First-principles data

At the r²SCAN level, Zr4ZnC2Sb in P-6m2 shows a volume-normalized absorption cross section of a small nanosphere in water (400–700 nm) of 18 μm²/μm³ and a volume-normalized absorption cross section of a small nanosphere in water (700–1350 nm) of 6.0 μm²/μm³.
At the r²SCAN level, LaCu2Zn9 in I41/amd shows a formation energy of -0.29 eV atom⁻¹.
According to r²SCAN, Cr2Pt9Zn intermetallic in P4/mmm has a shear modulus of 90.9 GPa, a Young's modulus E of 242 GPa, a Poisson ratio of 0.33, a volumetric mass density of 18 g/cm3, a hydrostatic bulk modulus of 237 GPa and a universal anisotropic index of 0.30.
At the r2SCAN+rVV10 level, K3InBi2 intermetallic in Ibam shows an average volume per atom of 40.9 Å^3/atom.
According to r²SCAN, Y2Pd6Sn in P-3m1 has a ρλ product along the least favorable axis of 28.6 ×10⁻¹⁶ Ω m².
At the r²SCAN level, the Mössbauer hyperfine parameters of 121Sb in Ti6Sb2N in P-3m1 shows a Sb isomer shift relative to InSb of 2.87 mm/s, a Sb quadrupole coupling constant of -0.27 mm/s, a Sb-site V_zz of 0.61 ×10²¹ V/m² and a Sb quadrupolar asymmetry parameter η_Q of 0.00.
According to r²SCAN, Co2NiInC (cobalt nickel indium carbide) in P4/mmm has an average volume per atom of 11.3 Å^3/atom.
According to r²SCAN, Sr2Pd2Ag in C2/c has a Sr 4d projected DOS at the Fermi level (states/eV per Sr atom) of 0.30, a Pd 4d projected DOS at the Fermi level (states/eV per Pd atom) of 0.091 and an Ag 4d projected DOS at the Fermi level (states/eV per Ag atom) of 0.032.
According to r²SCAN, AuGa intermetallic in Pnma has a Ga-site V_zz of -3.89 ×10²¹ V/m², a Ga quadrupolar asymmetry parameter η_Q of 0.04, a magnitude of e²qQ/h at the Ga site of 16.1 MHz and a position of the highest-frequency peak in the gallium NQR spectrum of 8.05 MHz.
At the r²SCAN level, Ca3Ni4Cu2 in C2/m shows an ε″ (interband, 3 eV) of 10 and an ε″ (interband, 5 eV) of 4.3.
According to r2SCAN+rVV10, Ga2UBr8 (gallium uranium bromide) in C2/m has a saturation magnetization of 0.063 T.
At the r2SCAN+rVV10 level, LiLaTe2 (lithium lanthanum telluride) in Pmmn shows an electron effective mass m_n* (density of states) of 0.49 m0, a CB effective density of states at 300 K of 8.5e+18 cm⁻³, an energy of the next conduction band above the lowest one of 0.12 eV, a m_h of 0.80 m0, a density-of-states mass m_d* for holes of 2.1 m0 and an effective valence band density of states (300 K) of 7.8e+19 cm⁻³.
At the r²SCAN level, YAu4Zn2Al intermetallic in R-3m shows a mean net atomic charge of Y from Bader analysis of 1.85 e, a mean net atomic charge of Au from Bader analysis of -1.16 e, a mean net atomic charge of Zn from Bader analysis of 0.45 e and a mean net atomic charge of Al from Bader analysis of 1.91 e.
According to r²SCAN, YMn2AsN in Cmcm has a closest Mn–N contact distance of 1.88 Å, a closest Mn–As contact distance of 2.47 Å and a closest Y–N contact distance of 2.59 Å.
According to r2SCAN+rVV10 shifted to the HSE06 gap, ordered FrBr0.5Cl0.5 in R-3m has a refractive index extrapolated to infinite wavelength of 1.64, a high-frequency relative permittivity of 2.68, a 589 nm refractive index of 1.66, a Δn (long-wavelength limit) of 0.002, a birefringence at 589 nm of 0.002 and an Abbe's number of 41.
According to r2SCAN+U+rVV10, AgMn5Cl12 in C2/m has an asymptotic Curie temperature of -6.5 K.